HSE06 gives B3PS2 (R3m) a calculated minimum direct energy gap of 3.59 eV.